Calculated properties

Q: What does GGA-PBEsol give for a neutral gallium vacancy (V_{Ga}) in hexagonal Ti4GaAlC2 (P-6m2, #187) (32-site supercell)?
A: The average DOS within approximately ±0.4 eV of the Fermi level is 0.479 states/eV per atom.

Q: What does PBE+U give for phosphorus substituting for oxygen (P_{O}) (site 3 of 4) in monoclinic TiV3O8 (P2/m, #10) (dopant: P, 12.5%)?
A: The average DOS within approximately ±0.4 eV of the Fermi level is 0.136 states/eV per atom, the spin polarization around the Fermi energy is 47.50 %, the total spin moment m_s of the cell is 4.193 μ_B and the maximum local spin moment is 1.779 μ_B.

Q: What does GGA-PBEsol give for hexagonal CaNi2Si (P63/mmc, #194)?
A: The average DOS within approximately ±0.4 eV of the Fermi level is 0.545 states/eV per atom.

Task: estimate the PBE+D3(BJ) result for neutral hydrogen in an interstitial position (H_{i}) in 1T-platinum diselenide (P-3m1, #164) (27-atom supercell at +1.5% (0001) epitaxial strain).
Answer: average DOS within approximately ±0.4 eV of the Fermi level 0.278 states/eV per atom